DFT results

crystal & symmetry & case & theory & remark & result \\
\hline
β-Si3N4 & P63/m & C on N's site next to Mg on Si's site, in its lowest form at each charge & DD-r²SCAN & not checked against measurements & relaxation volume (charge 0) 9.4 Å³ \\
cubic tantalum carbide & - & Li on the Ta site & DFT (PBEsol) & not checked against measurements & relaxation volume -1.9 Å³; slope of the formation energy with tensile biaxial strain in the (001) plane 68 meV/%; slope of the formation energy with tensile strain under uniaxial stress along [100] 29 meV/% \\
cubic scandium oxide & Ia$\bar{3}$, No. 206 & N–vacancy complex (N$_{O}$–V$_{O}$), most stable configuration of each charge state & DD-r²SCAN & not checked against measurements & relaxation volume (charge -1, Fermi level at the valence band top) 3.3 Å³; relaxation volume (charge -1, Fermi level at the conduction band bottom) 2.0 Å³; slope of the formation energy with tensile biaxial strain in the (001) plane (charge -1, Fermi level at the valence band top, minimum over orientations) -55 meV/%; slope of the formation energy with tensile biaxial strain in the (001) plane (charge -1, Fermi level at the valence band top, maximum over orientations) -33 meV/%; slope of the formation energy with tensile strain under uniaxial stress along [110] (charge -1, Fermi level at the valence band top, minimum over orientations) -30 meV/%; slope of the formation energy with tensile strain under uniaxial stress along [110] (charge -1, Fermi level at the valence band top, maximum over orientations) -8 meV/% \\
AlMo$_3$ & Pm$\bar{3}$n, No. 223 & interstitial He, another low-energy site, He coordinated by 3 Mo and 1 Al, 1.68 Å from the closest ideal Al lattice site & r2SCAN meta-GGA & rough, from a coarse k-mesh & relaxation volume 6.8 Å³ \\
rutile germanium dioxide & P4$_2$/mnm, No. 136 & Al–Si complex (Al$_{Ge}$–Si$_{Ge}$), most stable configuration of each charge state & DD-r²SCAN & not checked against measurements & relaxation volume (charge -1, Fermi level at the valence band top) -4.3 Å³; relaxation volume (charge -1, Fermi level at the conduction band bottom) -12.7 Å³; slope of the formation energy with tensile biaxial strain in the (001) plane (charge -1, Fermi level at the valence band top) 66 meV/%; slope of the formation energy with tensile strain under uniaxial stress along [100] (charge -1, Fermi level at the valence band top) 17 meV/% \\
ordered Hf$_{0.5}$Zr$_{0.5}$O$_2$ & Pc, No. 7 & F–Sr complex (F$_{O}$–Sr$_{Hf}$), ordered alloy, ground-state structure in each charge state & HSE06 hybrid DFT & not checked against measurements & relaxation volume (charge -1, Fermi level at the valence band top) 13.3 Å³; relaxation volume (charge -1, Fermi level at the conduction band bottom) 11.6 Å³; slope of the formation energy with tensile biaxial strain in the (001) plane (charge -1, Fermi level at the valence band top) -223 meV/%; slope of the formation energy with tensile strain under uniaxial stress along [100] (charge -1, Fermi level at the valence band top) -53 meV/% \\
α-germanium & - & substitutional Cd impurity, most stable configuration of each charge state & r2SCAN meta-GGA & - & relaxation volume (charge -1, Fermi level at the valence band top) 11.1 Å³; relaxation volume (charge -1, Fermi level at the conduction band bottom) 3.6 Å³; slope of the formation energy with tensile biaxial strain in the (001) plane (charge -1, Fermi level at the valence band top) -65 meV/%; slope of the formation energy with tensile strain under uniaxial stress along [110] (charge -1, Fermi level at the valence band top, minimum over orientations) -57 meV/%; slope of the formation energy with tensile strain under uniaxial stress along [110] (charge -1, Fermi level at the valence band top, maximum over orientations) -7 meV/% \\
alpha-alumina & - & Hf–H complex (Hf$_{Al}$–H$_{i}$), most stable configuration of each charge state & r2SCAN meta-GGA & not checked against measurements & relaxation volume (charge 0) 12.7 Å³; slope of the formation energy with tensile biaxial strain in the (001) plane (charge 0) -432 meV/%; slope of the formation energy with tensile strain under uniaxial stress along [100] (charge 0) -152 meV/% \\
ZB gallium arsenide & - & Ga–Mg complex (Ga$_{As}$–Mg$_{Ga}$), most stable configuration of each charge state & r2SCAN meta-GGA & - & relaxation volume (charge +3, Fermi level at the valence band top) 23.0 Å³; relaxation volume (charge +3, Fermi level at the conduction band bottom) 76.2 Å³; slope of the formation energy with tensile biaxial strain in the (001) plane (charge +3, Fermi level at the valence band top) -119 meV/%; slope of the formation energy with tensile strain under uniaxial stress along [110] (charge +3, Fermi level at the valence band top, minimum over orientations) -59 meV/%; slope of the formation energy with tensile strain under uniaxial stress along [110] (charge +3, Fermi level at the valence band top, maximum over orientations) -58 meV/% \\
cubic zinc sulfide & - & Pb on the Zn site, most stable configuration of each charge state & DD-r²SCAN & not checked against measurements & relaxation volume (charge +2, Fermi level at the valence band top) 22.2 Å³; relaxation volume (charge +2, Fermi level at the conduction band bottom) 42.0 Å³; slope of the formation energy with tensile biaxial strain in the (001) plane (charge +2, Fermi level at the valence band top) -89 meV/%; slope of the formation energy with tensile strain under uniaxial stress along [110] (charge +2, Fermi level at the valence band top) -45 meV/% \\
4H-silicon carbide & - & Ga–P complex (Ga$_{Si}$–P$_{Si}$), most stable configuration of each charge state & HSE06 hybrid DFT & not checked against measurements & relaxation volume (charge 0) 1.6 Å³; slope of the formation energy with tensile biaxial strain in the (001) plane (charge 0) -41 meV/%; slope of the formation energy with tensile strain under uniaxial stress along [100] (charge 0, minimum over orientations) -18 meV/%; slope of the formation energy with tensile strain under uniaxial stress along [100] (charge 0, maximum over orientations) -15 meV/% \\
cuprous oxide & Pn$\bar{3}$m, No. 224 & Cl–vacancy complex (Cl$_{O}$–V$_{O}$), most stable configuration of each charge state & HSEsol & not checked against measurements & relaxation volume (charge 0) -9.6 Å³ \\